First-principles data

With DFT (r2SCAN), we obtain for Ba$_{3}$Al$_{2}$Zn (P4/mmm) a ρ of 4.161 g/cm^3, an average nearest-neighbor distance ⟨d$_{NN}$⟩ of 3.576 angstrom, a lattice parameter along the a axis of 4.126 angstrom, a unit-cell edge length c of 12.46 angstrom and a mean distance between the aluminum site and the 14 closest atoms of 3.818 angstrom.